First-principles data

amorphous In-Zn mixed oxide with a molar In-to-Zn ratio of 1:2, Zn atom (with a share of the trapped electrons; neighbours O at 1.93, 1.99 and 2.15 Å; nearest metal Zn at 2.36 Å; 2.96 Å from the defect) at interstitial H (charge -1; as a hydroxyl; nearest metals Zn at 2.2 Å, Zn at 2.5 Å, Zn at 2.6 Å, In at 2.8 Å and In at 2.9 Å) / LAK on r²SCAN geometries (remark: such values missed their lab check; a learned potential made the glass; it may ionize in a larger cell; metals trap two of the electrons, and in HSE06 such forms are almost never as stable as charge +1) / C_Q(⁶⁷Zn) 23.6 MHz / ηQ 0.44
the aqueous oxidation of the Ge-Ge bond of GeH(OH)2-GeH3 (a cluster model of germanium) by H2O2 with HCl, 3 further explicit waters, etchant at 1 mol/L, its parts already together, multistep oxidation / ωB97M-V/SMD//B3LYP-D4 (remark: this method missed its lab check) / electronic energy of the reactant complex relative to the isolated reactants -56.7 kJ/mol / electronic energy of TS1 (Ge–O bond formation and 2 H transfers) relative to the separated reactants 7.0 kJ/mol / electronic energy of the adduct intermediate relative to the separated reactants -29.8 kJ/mol / electronic energy of the product complex relative to the isolated reactants -438.9 kJ/mol
one S atom on free-standing h-BN monolayer with a four-atom pore (one N plus its three neighbours removed) lined by 6 substitutional O, where the atom lands / r²SCAN+rVV10 / d⊥ from the sheet midplane 2.25 angstrom / partial charge on S (Bader) 0.00 e / atomic magnetic moment of S, integrated over the PAW sphere 1.13 μB / shortest guest–sheet S–O distance 3.26 angstrom / shortest guest–sheet S–B distance 3.50 angstrom / largest shift in position of a sheet atom 0.13 angstrom
4H-SiC (P63mc) with S on 1.56% of the C sites (7.6×10²⁰ cm⁻³), periodic array of neutral dopants, site beside 4 Si (hexagonal), at the undoped r2SCAN lattice, site symmetry m, no spin-orbit coupling / r²SCAN (remark: not checked against measurements; another form is close in energy, and other methods may prefer it; other states lie between the host-like edges) / calculated Δ(EC − EV) on doping for the host-like band edges -0.014 eV
cubic HfN [#225], free-standing (100) nanofilm (thickness 2.93 nm), conduction along [001] at 300 K, 13 atomic planes thick / PBEsol + non-self-consistent spin-orbit coupling on rescaled r²SCAN geometries (remark: not checked against measurements) / conductance per unit width in the ballistic limit (Fermi energy shifted by -0.2 eV) 33.3 G₀/nm / conductance per unit width in the ballistic limit (Fermi energy shifted by -0.1 eV) 34.4 G₀/nm / conductance per unit width in the ballistic limit (Fermi energy shifted by +0.1 eV) 35.3 G₀/nm / conductance per unit width in the ballistic limit (Fermi energy shifted by +0.2 eV) 36.0 G₀/nm
an O vacancy near the interface of GeO2 on Ge(001), 2.1 Å into the amorphous GeO2 from interface 1, total charge 0, reaction: Ge-Ge + HF → Ge-F + H-Ge / r²SCAN+rVV10 (remark: one path at one site in one model; the reactants have a lower arrangement; not checked against measurements) / ΔE‡ (forward) 2.00 eV / EFS − EIS 0.41 eV
GaN, Cd_{Ga}–Mn_{Ga} pair, charge 0, spin 3/2, about Cs symmetry, nucleus: Ga with 4 N at 1.93 to 1.96 Å, 3.21 Å from the atom with the most spin, mean of 2 alike / DD-PBE0 on HSE06 geometries / ⁶⁹Ga quadrupolar coupling constant CQ 14.0 MHz / net spin within the atom's Voronoi cell 0.012 electrons
polar orthorhombic (Pca21) ZrO2 with Lu on 6.25% of the cation sites and compensating vacancies on 1.56% of the O sites, (001) film at -2% biaxial strain, one quasi-random Zr30Lu2O63 cell, uniform polarization reversal with the polar and spacer layers swapping roles / GGA-PBEsol (remark: not checked against measurements) / polarization switching barrier 35.9 meV per formula unit / energy of the switched state relative to the initial state, with the dopant sites unchanged 19.2 meV per formula unit / Psp (half the switching charge along c) 54.5 μC/cm2
SiO2 on Si0.75Ge0.25(110) strained to Si, Si dangling bond (backed by three Si, a centre of the Pb family) near the interface, 0.7 Å into the Si0.75Ge0.25 from interface 2, total charge 0, reaction: Si-H + H′2 → Si-H′ + HH′ / r²SCAN (remark: one path at one site in one model; the same calculation in HSE06 missed its lab check) / relative energy of the initial configuration (zero: neutral passivated defect alone + gaseous H₂) 0.60 eV / transition-state energy relative to the isolated neutral passivated site and gas-phase H₂ 2.99 eV / EFS relative to isolated neutral passivated site + H₂(g) 0.60 eV
reaction Rh(acac)(cod)* → Rh(cyclo[CH2CH2CHCHCH2CHCHCH])(acac)* + H* on Rh(211) precovered with 5.6 Al per nm², 1.78 nm² cell, acac: acetylacetonate, cod: 1,5-cyclooctadiene / harmonic transition-state theory on optB88-vdW//rev-vdW-DF2 (remark: the same calculation in rev-vdW-DF2 missed its lab check on clean surfaces' barriers; it may split as it lands; may be too fast, as any rise to the separated fragments isn't counted) / log10 of the rate constant of the forward reaction in s⁻¹ at 200 °C -2.1 / log10 of the rate constant of the forward reaction in s⁻¹ at 300 °C 0.4 / log10 of the rate constant of the forward reaction in s⁻¹ at 400 °C 2.1
amorphous Ga-Zn oxide (Ga:Zn = 5:1), O atom (bonded to 2 Ga and 1 Zn; 3.47 Å from the defect) at interstitial H (charge +1; as a hydroxyl; nearest metals Ga at 2.4 Å, Ga at 2.4 Å, Ga at 2.6 Å, Zn at 2.7 Å and Zn at 3.1 Å) / r²SCAN (remark: not checked against measurements; a learned potential made the glass; without the cell's charged background, about 0.2 eV higher per unit of positive charge; with the core hole its sign may differ) / initial-state O 1s core-level shift (CLS) from the mean O binding energy in the defect-free film 0.40 eV / O 1s BE shift (initial state only, same atom, defective minus pristine) -0.07 eV
single Ir adatom at a triangular-microfacet step edge (B step) on the (111) face of Ag / transition-state theory on r²SCAN+rVV10 (remark: this method missed its lab check on barriers; the adatom is metastable, as it's lower once it enters or rearranges the surface; functionals disagree on its spin) / per-path rate constant for interlayer hopping down the step at 25 °C 27 s⁻¹ / per-path rate constant for interlayer hopping down the step at 100 °C 4000 s⁻¹ / per-path rate constant for interlayer hopping down the step at 250 °C 1.2e+06 s⁻¹ / per-path rate constant for interlayer hopping down the step at 400 °C 2.9e+07 s⁻¹
amorphous 1:4:1 indium-gallium-zinc oxide, Ga atom (bonded to 4 O; 3.17 Å from the defect) at interstitial H (charge +1; as a hydroxyl; nearest metals Ga at 2.3 Å, Ga at 2.6 Å, In at 2.7 Å, Zn at 3.0 Å and Ga at 3.2 Å) / LAK on r²SCAN geometries (remark: such values missed their lab check; a learned potential made the glass) / C_Q (e²qQ/h) of ⁷¹Ga -17.3 MHz
amorphous In-Ga-Zn oxide (In:Ga:Zn = 2:1:1), O atom (of those within 4 Å) whose 1s level changes most at an O vacancy (charge 0) / r²SCAN with half a core hole (remark: such values missed their lab check; a learned potential made the glass; some sites may ionize in a larger cell; some sites include a lasting rearrangement of the glass) / per-atom defect-induced shift of the O K-edge centroid, averaged over the 3 O sites coordinated by 4 In -0.18 eV / average defect-induced shift in the spectral centroid of the O K edge, same atom with and without the defect, for the 3 absorbing sites bonded to 1 In, 1 Ga and 2 Zn -0.08 eV
ferroelectric orthorhombic (Pca2_1) Hf₀.₅Zr₀.₅O₂(111) sandwiched between short-circuited Pt(111) electrodes, 6 cation planes thick, ordered alloy, fcc Pt strained to fit the film, abrupt single-domain model, polarization counted from cubic fluorite, with 1/2 N added for each outermost cation at its top interface, polarized away from the top interface / r²SCAN+rVV10 (remark: not checked against measurements; an electrode reconstructed; an electrode reconstructed in the reference capacitor; includes any change in the interface's reconstruction) / excess-N formation energy E_f relative to the stoichiometric interface (μN from N₂ at 0 K, uncorrected) 1.05 eV per N added
Si, Bi_{Si}–Siᵢ pair, charge-state-specific ground-state geometry / HSE / lowest principal value of the elastic dipole tensor for q = -1, EF = E_VBM (positive = expansive) 6.2 eV / elastic dipole tensor, middle principal component, q = -1, EF at VBM, positive if the defect expands the lattice 6.8 eV / highest elastic dipole principal value for the defect with charge -1, Fermi level at the top of the valence band (expansion positive) 31.2 eV